r2SCAN meta-GGA run on Al2SrGeO6 (C2/c), T = 300 K finished: median mean free path of heat-carrying phonons = 7.9 nm, median velocity of the phonons responsible for heat conduction = 2.7 km/s, median phonon scattering time for heat-carrying modes = 3.6 ps
HSE06 hybrid DFT run on BaAg2SiTe2Se2 (C2) finished: optical permittivity ε_opt = 7.14, optical refractive index = 2.67, Δn = 0.240, normal-incidence reflectivity from ε∞ = 0.207, αe = 36.5 Å³ per formula unit
HSE06 + spin-orbit coupling run on Cd4Te2SeS (I-42m) finished: ratio of electrical conductivity to relaxation time at 600 K without doping = 3.2e-05 ×10¹⁸ per Ω m s, ratio of electrical conductivity to relaxation time at 900 K without doping = 0.0028 ×10¹⁸ per Ω m s
r2SCAN+rVV10 run on YbO2H2Cl (P2_1/m), T = 300 K finished: lattice contribution to the thermal conductivity parallel to a = 4.7 W/mK, lattice thermal conductivity along the b axis = 7.6 W/mK, κL,c = 3.1 W/mK
r2SCAN + spin-orbit coupling run on BaGaGeH (P3m1) (remark: The undoped crystal's own electrons and holes change the coefficient by 10 μV/K or more up to 10¹⁸ per cm³ at 600 K and up to 10¹⁹ at 900 K, and the second set's often at heavier doping and lower temperature too. Those values, of which some even have their sign reversed, hang on the gap, and on giving electrons and holes the same relaxation time. r2SCAN usually makes a gap too narrow. HSE06 gives these bands a gap of 0.81 eV) finished: equilibrium electron-hole pair density of the undoped crystal at room temperature = 1e+14 cm⁻³, equilibrium electron-hole pair density of the undoped crystal at 600 K = 6.8e+16 cm⁻³, equilibrium electron-hole pair density of the undoped crystal at 900 K = 1.2e+18 cm⁻³
r2SCAN meta-GGA run on NiYGe3 (Cmmm) finished: plasma frequency along the a axis = 4.9 eV, plasma frequency along the b axis = 2.5 eV, c-axis plasma frequency = 4.6 eV
r2SCAN meta-GGA run on CaAgF5 (P-1) (remark: has imaginary modes) finished: maximum imaginary frequency in the phonon spectrum (given as negative) = -38 cm⁻¹, highest lattice vibrational frequency = 629 cm⁻¹, frequency of the highest longitudinal optical (LO) mode at the Γ point = 629 cm⁻¹
r2SCAN+rVV10 run on C6H8MnO4S2 (P2_12_12) finished: average self-force constant of Mn = 141 N/m, average self-force constant of H = 223 N/m, average self-force constant of C = 759 N/m, average self-force constant of O = 415 N/m, average self-force constant of S = 290 N/m